DFT results

NiS(022̄1) (R3m) grown on GeS(100) (Pnma) was studied in r2SCAN+rVV10 (remark: this method failed a lab check: work of separation), where its work of separation equals 0.559 J/m².

CoGa(110) (Pm3̄m) grown on Ru(101̄0) (P6₃/mmc) was studied in r2SCAN+rVV10, where its work of separation equals 4.22 J/m², its shortest distance across equals 2.21 Å and its contact potential equals 0.195 eV.

Fm-3m TiC(100) on I4/mmm ZrH2(101) was studied in r2SCAN+rVV10, where its work of separation equals 2.66 J/m², its shortest distance across equals 1.98 Å and its contact potential equals 0.714 eV.

Within r2SCAN+rVV10, ThN(111) (Fm3̄m) grown on NiS(112̄0) (R3m) is found to have a work of separation of 3.79 J/m², a shortest distance across of 2.71 Å and a contact potential of -1.95 eV.

Within r2SCAN+rVV10, TiGa₃(001) (I4/mmm) grown on Au(100) (Fm3̄m), coincidence cell 2 is found to have a work of separation of 2.94 J/m², a shortest distance across of 2.58 Å and a contact potential of -0.776 eV.

NdCd(100) (Pm3̄m) grown on Rh₂O₃(100) (Pbcn) was studied in r2SCAN+rVV10 (remark: this method failed a lab check: work of separation), where its work of separation equals 5.09 J/m².

Within r2SCAN+rVV10, Im-3m Nb(110) on P63/m Ti3Se4(11-20) is found to have a work of separation of 2.11 J/m², a shortest distance across of 2.53 Å and a contact potential of 0.241 eV.

a Ba(110) coating on CaO(001) was studied in r2SCAN+rVV10 (remark: this method failed a lab check: a work of adhesion's change between two substrates), where its work of separation equals 0.420 J/m², its work of adhesion (at most twice the metal's surface energy) equals 0.422 J/m² and its contact angle equals 86.8 degrees.

Ba₂Bi₂O₅(100) (P2₁/c) grown on Cu₂ZnSiS₄(010) (Pmn2₁) was studied in r2SCAN+rVV10, where its work of separation equals 0.620 J/m², its shortest distance across equals 1.94 Å and its interface dipole equals -1.12 eV.

P-3m1 HfS2(0001) on P3121 Se(10-10) was studied in r2SCAN+rVV10, where its work of separation equals 0.244 J/m², its shortest distance across equals 3.39 Å and its interface dipole equals 0.0604 eV.

Ta₂AlC(0001) (P6₃/mmc) grown on MgSiAs₂(110) (I4̄2d) was studied in r2SCAN+rVV10 (remark: this method failed a lab check: work of separation), where its work of separation equals 3.09 J/m².

Within r2SCAN+rVV10, Na(100) (Im3̄m) grown on LaSb(100) (Fm3̄m) is found to have a work of separation of 0.561 J/m², a shortest distance across of 2.96 Å and a contact potential of -1.19 eV.